Q: What does HSE give for cubic ZnCu7 [Fm-3m, cubic] (remark: doubtful: it includes the strain energy of another functional's geometry)?
A: The formation energy per atom is -0.03 eV atom⁻¹.

Task: estimate the optB88-vdW result for CdHg5Se2Te4 [Cm].
Answer: formation energy per atom -0.21 eV atom⁻¹

Task: estimate the MS-B86bl result for hexagonal MgSrCu2 [P6_3/mmc, hexagonal].
Answer: formation energy per atom -0.05 eV atom⁻¹

Q: What does DFT-LDA give for CsVTe2 [C2/c] (remark: doubtful: it includes the strain energy of another functional's geometry)?
A: The formation energy per atom is -0.54 eV atom⁻¹.

Q: What does r²SCAN give for tetragonal BaMn2BiAs [I4mm, tetragonal] (remark: not the ground state; doubtful: it relaxed to a cell whose proportions differ from the given one's by over 8%)?
A: The formation energy per atom is -0.63 eV atom⁻¹.

Q: What does vdW-DF3-opt1 give for CaAgSeI [R-3m]?
A: The formation energy per atom is -1.29 eV atom⁻¹.

Task: estimate the rSCAN result for trigonal Ca3HgZn2Te6 [P3m1, trigonal] (remark: doubtful: it includes the strain energy of another functional's geometry).
Answer: formation energy per atom -0.95 eV atom⁻¹

Task: estimate the GGA-PBEsol result for trigonal ZrVCSi [P-3m1, trigonal].
Answer: formation energy per atom -0.67 eV atom⁻¹

Task: estimate the BEEF-vdW result for trigonal TiPtS2Se2 [P-3m1, trigonal] (remark: doubtful: it relaxed to a cell whose proportions differ from the given one's by over 8%).
Answer: formation energy per atom -0.73 eV atom⁻¹

Task: estimate the HSE result for rhombohedral BaPdCuGa [R3m, rhombohedral] (remark: doubtful: it includes the strain energy of another functional's geometry).
Answer: formation energy per atom -0.54 eV atom⁻¹

Task: estimate the DFT-LDA result for hexagonal Zr2BTe [P6_3/mmc, hexagonal].
Answer: formation energy per atom -0.89 eV atom⁻¹

Task: estimate the HSE result for tetragonal Sr4ZnIn [P4/mmm, tetragonal].
Answer: formation energy per atom -0.22 eV atom⁻¹